When CaF2-type Ga2Pt (shear strain of +1.12% between the [110] and [001] directions) is calculated with DFT-PBEsol, the DOS near EF (about ±0.2 eV) is 0.383 states/eV per atom, the mean carrier speed at the Fermi energy is 10.51 10⁵ m/s, the Drude plasma energy ħω_p averaged over directions is 8.271 eV, the orientation-averaged ρλ product is 8.089 10⁻¹⁶ Ω m², the total energy per atom referenced to zero strain is 0.226 meV/atom and the σ_shear is 0.367 GPa.